According to DFT-r2SCAN, La2MnFe2 (C2/m) has a second-order elastic constant C11 of 62.6 GPa, a second-order elastic constant C12 of 30.3 GPa, a second-order elastic constant C13 of 40.0 GPa, a second-order elastic constant C22 of 104 GPa, a second-order elastic constant C23 of 34.6 GPa and a second-order elastic constant C33 of 82.8 GPa.
According to DFT-r2SCAN, SmRh3 (P63/mmc) has a spectral reflectance R(λ) at 450 nm of 59 %, a spectral reflectance R(λ) at 550 nm of 67 %, a spectral reflectance R(λ) at 633 nm of 67 % and a spectral reflectance R(λ) at 650 nm of 67 %.